{"formula": "InGaZnO4", "sg": "P2/m, #10", "case": "Zn vacancy complexed with W at the In position (V_Zn–W_In), Ga and Zn ordered in rows, charge 0, spin 1/2, on the In site with 6 O at a mean 2.19 Å, about C1 symmetry, nucleus: O with 1 Ga at 1.92 Å, 2 In at 2.16 to 2.19 Å and 1 W at 2.60 Å, 2.6 Å from the atom with the most spin", "xc": "HSE06", "remark": "sensitive to the k-mesh", "¹⁷O quadrupole coupling constant [MHz]": -1.78, "quadrupolar asymmetry parameter ηQ": 0.23, "Voronoi atomic spin population ρ [electrons]": 0.012, "PAW-sphere s spin population of the atom [electrons]": 0.002, "p-orbital spin population in the atom's PAW sphere [electrons]": 0.004}
{"formula": "O/Cu(111) at a coverage of 9.1 atoms/nm²", "case": "recoil ejection of O from the surface, kick along the outward normal to the O atom, which has 3 O-Cu bonds to the surface and is outermost, 0.66 nm² cell at 0 K", "xc": "r2SCAN molecular dynamics", "remark": "this method missed its lab check on differences between elements' cohesive energies", "minimum recoil kinetic energy needed to escape the surface [eV]": 6.74, "threshold recoil energy / frozen-atom removal energy": 1.06}
{"formula": "dissociation of adsorbed CH3C(CH)NH2 into adsorbed CH3C(C)NH2 and H on Pt(111)", "xc": "harmonic transition-state theory on RPBE//rev-vdW-DF2", "log10 of the forward rate coefficient in s⁻¹ at 200 °C": 11.9, "log10 of the forward rate coefficient in s⁻¹ at 300 °C": 12.3, "log10 of the forward rate coefficient in s⁻¹ at 400 °C": 12.7, "lg(k_rev/s⁻¹) at 300 °C, site-normalised, unit coverages": 4.5}
{"formula": "a-GaZnO (Ga:Zn = 1:1)", "case": "O atom (bonded to 1 Ga and 2 Zn at 1.82 to 2.01 Å), defect-free, quenched sample 6", "xc": "HSE06 on r2SCAN geometries", "remark": "such values missed their lab check; a learned potential made the glass", "¹⁷O quadrupole coupling constant (C_Q) [MHz]": 3.57}
{"formula": "wurtzite AlN", "sg": "P63mc, #186", "case": "Ti at the Al position (Ti_Al), charge 0, spin 1/2, about Cs symmetry, nucleus: N with 3 Al at 1.87 to 1.90 Å and 1 Ti at 1.96 Å, 1.96 Å from the atom with the most spin", "xc": "HSE06", "smallest-magnitude principal value of the ¹⁴N hyperfine tensor [MHz]": -2.20, "¹⁴N principal hyperfine coupling constant (middle by magnitude) [MHz]": -2.87, "largest-magnitude principal component of the nitrogen-14 hyperfine interaction [MHz]": -3.59, "core-polarization correction to the ¹⁴N Fermi-contact hyperfine coupling [MHz]": 0.61}
{"formula": "unsupported (001) nanosheet comprising 6 cationic layers of orthorhombic Pca21-Hf0.5Zr0.5O2", "case": "polar axis c, Hf and Zr in alternate planes, 1×2 cell, with 2 × (OH⁻ added on the positive face and H⁺ added on the negative face), doped with 2 Ga for Hf and 1 O vacancy per 53 Å² cell, dopants in the outermost cation layer at the polarization's negative face", "xc": "LDA on r2SCAN+rVV10 geometries", "remark": "not checked against measurements; includes a lasting rearrangement of the host; sensitive to the arrangement of H", "E_vac offset change vs. undoped film (P+ face minus P− face) [eV]": 0.02}
{"formula": "the reaction SiFI* → SiI* + F* on Mo/Si-terminated tetragonal MoSi2(110)", "xc": "harmonic transition-state theory on RPBE//rev-vdW-DF2", "remark": "only an estimate, as no saddle converged", "log10 of the forward rate coefficient in s⁻¹ at 200 °C": 0.4, "log10 of the forward rate coefficient in s⁻¹ at 300 °C": 2.6, "log10 of the forward rate coefficient in s⁻¹ at 400 °C": 4.1, "lg(k_rev/s⁻¹) at 300 °C, site-normalised, unit coverages": 4.9}
{"formula": "the reaction Ni(cyclo[CCHCHCHCH])(NO)* → Ni(NO)* + cyclo[CCHCHCHCH]* on Ni/Si-terminated NiSi(010) (axes b < a < c)", "xc": "rev-vdW-DF2", "remark": "this method puts whole depositions too far uphill; an adsorbate's ring lies on the surface, and has nearly left its metal", "energy change of the surface reaction, each species adsorbed on its own [eV]": -0.06}
{"formula": "reaction Ru(C6H6)(chd)* → Ru(C6H6)* + chd* on Al-terminated RuAl(100) precovered with 1.2 chd per nm²", "case": "1.61 nm² cell, chd: 1,3-cyclohexadiene", "xc": "r2SCAN+rVV10//rev-vdW-DF2", "remark": "the same calculation in rev-vdW-DF2 missed its lab check on clean surfaces' barriers; no saddle, and the path may rise further", "energy barrier of the proposed pathway from the adsorbed reactant [eV]": 3.64, "Ea,app along the proposed path (gas-phase reactant as reference) [eV]": 2.80}
{"formula": "interfacial Pt in the Cu(111)/two-layer graphene coincidence supercell", "case": "one solute atom per 0.66 nm², matched at 12:13 surface cells, rotated by 16.1°, graphene strained by -1.5% and -1.5%", "xc": "rev-vdW-DF2", "remark": "not checked against measurements; an idealized interface, with no sites tried inside the graphene", "minimum segregation energy over all sites, relative to a substitutional site in bulk Cu (negative if bound) [eV]": -0.10}
{"formula": "hydroxylated (101) face of α-cristobalite (SiO2) bearing 4.9 Q³ silanols per nm²", "case": "etch step (*O)SiF(CH3)2 + H2O(g) → *OH + SiF(CH3)2(OH)(g) (H2O breaking the last Si-O back bond), 1.63 nm² cell", "xc": "r2SCAN+rVV10", "vacuum-aligned highest occupied level of the product slab, free of gaseous products [eV]": -8.33, "lowest unoccupied eigenvalue of the reacted slab, referenced to the vacuum level, with no gas-phase products present [eV]": -1.61, "post-reaction outward dipole of the simulation cell minus that of the pre-reaction surface (any gas-phase product excluded) [e Å]": -0.34}
{"formula": "MoF5 on Si-terminated Mo3Si(110) with 5.9 preadsorbed CH3 per nm²", "case": "1.35 nm² cell", "xc": "rev-vdW-DF2", "remark": "this method missed its lab check on clean surfaces; the layer rearranges into a higher form than its reference, and a lower one may exist", "energy of adsorption (negative = exothermic) [eV]": -1.98}
{"formula": "C dangling bond (backed by three C, a C on a Si site of the top layer) with Sb in place of the C near the interface of SiO2 on the polar faces of 4H-SiC (model 4)", "case": "1.1 Å into the 4H-SiC from interface 1, the Si face, (0001), of 4H-SiC against SiO2", "xc": "TASK", "remark": "one site in one model; shallow levels aren't counted", "charge state of lowest formation energy for EF from Ev to Ec of 4H-SiC [e]": 0.00}
{"formula": "θ-Al2O3", "case": "Mg at the Al position complexed with Hf at the Al position (Mg_Al–Hf_Al), charge -1, spin 1/2, on the Al site with 6 O at a mean 1.93 Å and the Al site with 6 O at a mean 1.93 Å, about C1 symmetry, nucleus: O with 2 Al at 1.75 to 1.82 Å and 1 Hf at 2.05 Å, 2.05 Å from the atom with the most spin", "xc": "r2SCAN on HSE06 geometries", "remark": "in a test radical the isotropic part was over 25% off the all-electron value", "Fermi contact hyperfine coupling a_iso of ¹⁷O [MHz]": -39.0, "anisotropic ¹⁷O hyperfine coupling constant b (A∥ = a + 2b) [MHz]": -8.58}
{"formula": "amorphous In-Ga oxide (In:Ga = 1:5)", "case": "Ga atom (bonded to 4 O; 2.82 Å from the defect) at an O vacancy with two H 3.9 and 4.1 Å away (charge 0; as two H on metals; the missing O was bonded to 3 Ga; the metals nearest to the vacant site are Ga at 2.1 Å, Ga at 2.1 Å, Ga at 2.8 Å, Ga at 2.9 Å and Ga at 2.9 Å)", "xc": "HSE06 on r2SCAN geometries", "remark": "such values missed their lab check; a learned potential made the glass; includes a lasting rearrangement of the glass", "⁷¹Ga quadrupole coupling C_Q (eQV_zz/h) [MHz]": -15.8}
{"formula": "amorphous Hf2Si2O5N2", "case": "reaction Si-O + H2 → Si-H + H-O of one molecule with one Si-O bond, at one 1.63 Å bond picked for a low product, with the attacked Si bonded to 1 O and 3 N, and the leaving O to 1 Si and 2 Hf at angles of 123° and 126° to the bond, at the transition state", "xc": "r2SCAN+rVV10", "remark": "a learned potential made the glass; the highest of 2 saddles; a higher saddle may lie on the way", "Bader charge on Si at the site of attack [e]": 3.00, "QTAIM charge of the leaving O atom [e]": -1.30, "atoms-in-molecules (AIM) net charge of the molecule's attacking hydrogen [e]": -0.71, "q_Bader(transferred H) [e]": 0.58}